DFT results

According to r2SCAN, a pair made of a germanium vacancy defect and oxygen in an interstitial position (v_Ge–O_i) in zinc-blende SiGe in F-43m (atomically ordered alloy, defect with charge q = 0) has a q_Bader(Si) averaged over 2 atoms 1.9 Å from the defect center of 1.07 e, a q_Bader(Si) averaged over 2 atoms 2.6 Å from the defect center of 0.24 e, a q_Bader(Ge) averaged over 4 atoms 3.6 Å from the defect center of -0.39 e, a q_Bader(Ge) averaged over 4 atoms 3.7 Å from the defect center of -0.26 e, a q_Bader(Si) averaged over 2 atoms 4.2 Å from the defect center of 0.36 e and a q_Bader(Ge) for one atom 4.4 Å from the defect center of -0.36 e.
According to rev-vdW-DF2 on r²SCAN+rVV10 geometries, one He atom in amorphous SiO2 network averaging 1/6 OH group per Si atom (model stoichiometry Si36O75H6) (in one cell's bottleneck window, ringed by 11 silicon and 11 oxygen atoms, centered 1.54 Å from the nearest atom of the unperturbed matrix, closest approach 1.78 Å between helium and hydrogen) (remark: not checked against measurements; the glass is a bond-switching model) has an energy barrier for permeation from the gas phase to the highest saddle point on the most favourable path through the glass of 0.27 eV and an E_a for diffusion (highest transition state on the easiest route through the glass vs. the most stable site) of 0.32 eV.
At the optB88-vdW//r²SCAN+rVV10 level, the reaction Hf(OiPr)4 → C12H27HfO4* + H* (by C-H scission; Hf(OiPr)4 = tetraisopropoxohafnium) at a full inhibitor layer of butanethiol (bound by BuSH → C4H9* + S* + ½ H2; 2.7 per nm²), less one molecule per cell, on W (110), bare (A = 1.48 nm² per cell) (remark: not checked against measurements; a higher saddle may lie on the way; an unconfirmed saddle; the inhibitors move aside, over an unknown barrier) shows a transition-state energy relative to the separated reactants of -0.94 eV, an activation energy from the adsorbed state of 1.26 eV and an E_TS(inhibited) − E_TS(uninhibited), each at its best site of 1.92 eV.
At the r2SCAN level, hydrogen interstitial near the heterointerface of an amorphous Al2O3 film on amorphous SiO2 (2.5 Å from interface 2 in a-Al2O3, bonded to 1 O for q = +1 and to 2 Al for q = -1, E_F at the VBM of a-Al2O3, relative to H2 molecules) (remark: one site in one model; its depth differs with its charge; not checked against measurements) shows a defect formation energy in charge state +1 of -1.80 eV.
According to r2SCAN, a pair made of substitutional boron on the silicon site and hydrogen in an interstitial position (B_Si–H_i) in zircon-type HfSiO4 (C1-symmetric defect with net charge 0) has a bond length r(H–O) in the defect centre of 0.970 Å, a H...O separation between the hydrogen of the defect and the closest acceptor it points towards of 2.183 Å, a mean separation of the defect's boron atom from 3 neighbouring oxygen atoms of 1.397 Å and a total spin magnetic moment of 0 Bohr magnetons.
At the ωB97M-V//r²SCAN+rVV10 level, the reaction O-H* + Mo(NtBu)2(NMe2)2 → O-Mo(NtBu)2(NMe2)* + HNMe2 (Mo(NtBu)2(NMe2)2 = bis(tert-butylimido)bis(dimethylamido)molybdenum) at a full inhibitor layer of (dimethylamino)trimethylsilane (bound by SiMe3(NMe2) + H* → SiC3H9* + C2H7N; 2.8 per nm²), less one molecule per cell, on OH-terminated amorphous SiO2 (4.1 OH nm⁻²) (A = 1.45 nm² per cell) (remark: not checked against measurements; one patch of a glass that a learned potential made; the slab has a lower form) shows a transition-state energy relative to the separated reactants of -0.79 eV, an activation energy from the adsorbed state of 0.07 eV, a ΔE_r for forming the adsorbed products from the non-interacting reactants of -1.50 eV and a reaction energy including product desorption, relative to the separated reactants of -0.94 eV.
At the r²SCAN+rVV10 level, GaN in the B4 (wurtzite) structure ((0001) layer, +2% biaxial strain, lowest polarization-inversion path found with no constraint on the path, 48 formula units) shows a cell volume per cation at the saddle point of 23.62 Å³, a lattice parameter ratio c/a of the transition-state structure of 1.603 and a calculated E_gap (at the transition state) of 2.01 eV.
At the PBEsol + Landauer transport level, the Σ3 (11-1)/(-1-15) [1-10] asymmetric tilt grain boundary in copper, fcc phase (remark: the same calculation in r2SCAN missed its lab check; a lower structure may exist) shows a RA of 0.120 fΩ m², a mean electron reflectance with the (11-1) grain as the incident side of 11.2 %, a mean electron reflectance with the (-1-15) grain as the incident side of 12.6 % and an area-normalized Landauer conductance of 0.9902 ×10¹⁵ S/m².
At the transition-state theory on rev-vdW-DF2//r²SCAN+rVV10 level, the reaction [C4H9O3P]H* + MoCl5 → [C4H9O3P]MoCl4* + HCl at a full inhibitor layer of butylphosphonic acid (bound by BuPO3H2 → PC4H10O3* + ½ H2; 5.6 per nm²), less one molecule per cell, on clean (100)-oriented TiN surface (1.78 nm² supercell, gas pressure 10 Pa) (remark: not checked against measurements; an unconfirmed saddle; each molecule is taken to wait as the bound ion; other bonds change too; the adsorbed precursor is ionized, so this holds only at about one per cell; the separated products may be too high; with estimated vibrations) shows a log10 of the net turnover frequency in s⁻¹ at 250 °C, neglecting competing reactions of -3.7, a log10 of the net turnover frequency in s⁻¹ at 400 °C, neglecting competing reactions of -3.4 and a log10 of the net turnover frequency in s⁻¹ at 550 °C, neglecting competing reactions of -3.2.
At the a collision-limit estimate on r²SCAN-D4//PBE0-D3(BJ) with Lindemann falloff level, the gas-phase reaction Al(CH3CH(CH2)CH3)2(N(CH3)2) → Al(CH3CH(CH2)CH3)2 + N(CH3)2 (remark: not checked against measurements) shows a log10 of the upper-bound rate coefficient in s⁻¹ (300 °C, 100 Pa N2 buffer gas) of -13.6.
At the r²SCAN+rVV10 level, one CO2 molecule in a-SiBCN containing 8 at.% H (Si28B24N54C8H10 cell) (at the limiting constriction of one cell, ringed by 5 Si, 4 B, 1 C and 8 N atoms, centre 1.32 Å from the nearest atom of the unperturbed matrix, nearest contact O–H at 2.04 Å) (remark: the glass is a bond-switching model; for the intact gas, which may also react with the glass) shows a hop length of 5.0 Å, a maximum net displacement of a glass atom in the jump over the barrier of 0.5 Å, a single-hop migration barrier from the shallower site (coarser settings) of 1.09 eV and a migration energy E_m for that individual jump from its deeper side, computed with coarser settings of 1.15 eV.
According to r²SCAN+rVV10, a free-standing (0001) film of 6 cation layers cut from wurtzite (P63mc) AlN (2×2 cell, with 3 × (F⁻ added on the positive face and H⁺ added on the negative face) per 33 Å² cell) (remark: not checked against measurements; sensitive to the arrangement of H) has a vacuum level difference between the polar faces (positive minus negative) of 5.37 eV.
According to ωB97M-V//r²SCAN+rVV10, the reaction Al(C2H5)2* + F* + C2H6(g) → Al(C2H5)3* + HF(g) at a top Al atom (originally bonded to 3 F and 3 O) on fluorinated α-phase Al2O3(0001) with 10.2 F per square nanometre (with surface reconstruction, 1.37 nm² surface cell) (remark: not checked against measurements; a state may be metastable; the starting site has a lower form; the surface has many rebuilt forms, and lower ones may exist) has a reaction energy of the ligand's uptake of 2.40 eV.
At the r²SCAN+rVV10//rev-vdW-DF2 level, CH2NH(a) → CHNH(a) + H(a) on the Al-terminated (100) face of RuAl (remark: the same calculation in rev-vdW-DF2 missed its lab check) shows an E_a from the adsorbed reactant of 0.68 eV and an E_a,app (from the gas-phase reactant) of -1.01 eV.
According to ωB97X-D3(BJ), the gas-phase conversion of (C5H5)Ni(allyl) to (C5H5)NiH by AlH3 with release of AlH2(CH2CHCH2) has a transition-state entropy at 298 K and 1 bar (relative to the separated reactants, triplet path, step 1 of 2) of -139.1 J/(mol K) and a zero-point contribution to the transition-state enthalpy (relative to the separated reactants, triplet path, step 1 of 2) of 7.5 kJ/mol.
At the r2SCAN level, a Ga atom (neighbours O at 1.80, 1.84 and 1.84 Å; nearest metal Ga at 3.01 Å; 1.86 Å from the defect) with the most spin in its sphere at an O vacancy (charge +1; the missing O was bonded to 1 In and 2 Ga; nearest metals Ga at 1.8 Å, Ga at 1.9 Å, In at 2.7 Å, Zn at 3.4 Å and In at 3.5 Å) in amorphous phase of In-Ga-Zn-O with 1:3:2 cation stoichiometry (remark: a learned potential made the glass; this form is never the stable one in HSE06) shows a s-like net spin within the atom's PAW radius of 0.044 electrons, a n_p↑ − n_p↓ within the atomic PAW sphere of 0.073 electrons and an atomic d spin population ρ_d within the PAW radius of 0.012 electrons.